- La₃Rh₉B₂Ge (space group No. 164), C substituting for B, 25% C: r²SCAN unit cell dimension a 6.133 Å, c 7.649 Å, average distance from the impurity site to the 6 nearest atoms 2.050 Å, relative change in volume per atom -0.226 %
- Ti₅Mo₃ (space group No. 25), Ta substituting for Ti (site 1 of 4), 1 in 20: r²SCAN near-Fermi-level density of states (DOS, window half-width ≈ 0.4 eV) 1.321 states/eV per atom
- MnGaGe (space group P4/nmm): N12 near-Fermi-level density of states (DOS, window half-width ≈ 0.4 eV) 0.642 states/eV per atom, near-EF spin polarization -12.14 %, maximum local spin moment 2.219 Bohr magnetons [expt.: ordered moment = 1.66 μB (Cu2Sb type, for Mn, M(I) site)]
- AuAl (space group No. 62), Tl substituting for Al, 25% Tl: vdW-DF3-opt1 near-Fermi-level density of states (DOS, window half-width ≈ 0.4 eV) 0.271 states/eV per atom
- SnGeSiC₇ (space group No. 8): GFN1-xTB (tight binding) harmonic average of the effective mass of holes over crystal directions 0.639 m_e
- MnIr2Ni6 (space group P-1), (001) surface, 16.2 Å film: r²SCAN (remark: not the ground state) near-Fermi-level density of states (DOS, window half-width ≈ 0.2 eV) 0.906 states/eV per atom, near-EF spin polarization -41.24 %, maximum local spin moment 3.530 Bohr magnetons
- Ta₄Ir (space group No. 87): r²SCAN unit cell dimension a 7.183 Å, c 3.326 Å, crystallographic density Dx 17.73 g/cm^3, mean nearest-neighbor separation 2.802 Å, shortest interatomic distance 2.802 Å
- Cd₅HgTe₆ (space group No. 157): PET-OMAD-S (machine-learned potential) bulk modulus B0 40 GPa
- Sc₆PdSi₂ (space group No. 189): GGA-PBEsol (remark: without LO-TO splitting) highest phonon wavenumber at q = 0 (without LO–TO splitting) 299 1/cm
- Y8GeP3Te4 (space group R-3m), I substituting for Te (site 1 of 2), 1 in 8: vdW-DF2 near-Fermi-level density of states (DOS, window half-width ≈ 0.4 eV) 0.374 states/eV per atom
- LaY₂RhPd₂Sn₃ (space group No. 38), (010) slab, 12.9 Å film: HSE03 work function φ 3.25 eV
- ordered Ta₀.₅Nb₀.₅Co (space group No. 11), (010) slab, 5.9 Å film: OFR2 calculated electronic band gap 0.00 eV